| Formula | Space group | System | Theory | Result |
|---|---|---|---|---|
| Br9 Nb2 S4 Tl5 | Immm | - | HSE06 | theoretical widest DOS gap near the Fermi level EF 2.681 eV; theoretical energy gap between occupied and unoccupied states 2.681 eV |
| Co1 Ga1 Sn1 | F-43m | Pb(Ga) center, substituted fraction x = 1/8 | r²SCAN | unit-cell edge length a 5.931 Å; mean distance between the dopant and its 4 nearest neighbours 2.625 Å; per-atom volume change ΔV/V0 2.768 % |